## Sc12C5N (C2/m, #12)
r²SCAN results
incompressibility: 87 GPa

## Y3RhIr2In3 (P-62m)
r²SCAN results
remark: metallic, and in good metals electrons carry most of the heat
K/G: 3.04
vl: 4.16 km s⁻¹
transverse wave speed cT: 1.99 km s⁻¹
average sound velocity: 2.24 km s⁻¹
θ_Debye: 241 K
minimum lattice thermal conductivity: 0.59 W m-1 K-1

## Rb2PbPdBr6 (Fm-3m, #225)
r2SCAN+rVV10 results
NN Pd–Br separation: 2.62 Å
NN Pb–Br separation: 2.90 Å
NN Rb–Br separation: 3.90 Å

## K2LaPrO4 (P2/m, #10)
r²SCAN results
volume: 18.4 Å³/atom

## La2CuAu2 (C2/m)
r²SCAN results
formation energy per atom: -0.69 eV per atom

## LaNpN2Te (Cmcm, #63)
r²SCAN results
computed band-gap energy: 0.40 eV

## Ba6As3Br2Cl (P-3m1, #164)
r2SCAN+rVV10 results
NN Ba–As separation: 3.23 Å
NN Ba–Cl separation: 3.38 Å
NN Ba–Br separation: 3.50 Å

## BaPtIn2Sn (I4mm, #107)
r²SCAN results
N(EF) with SOC: 0.43 per eV per atom